Calculated properties

| crystal | symmetry | system | theory | density of states within about 0.4 eV of the Fermi level [states/eV per atom] |
|---|---|---|---|---|
| Al3Hf12Zr | P4/mmm, #123 | neutral vacant Hf site (site 4 of 5), 32-atom cell | SCAN+rVV10 | 0.975 |
| NiAs-type AlP | P63/mmc | - | HSE06 | 0.112 |